Calculated properties

ZrCo5Al2 (No. 166) by r²SCAN (remark: doubtful) → density of states within about 0.2 eV of the Fermi energy 0.488 states/eV per atom, spin polarization near the Fermi level -17.85 %, largest atomic spin magnetic moment 2.240 μ_B
ZrPt2S4Te2 (No. 12) by HSE06+D3(BJ) (remark: doubtful: it includes the strain energy of another functional's geometry) → formation energy per atom -0.7 eV/atom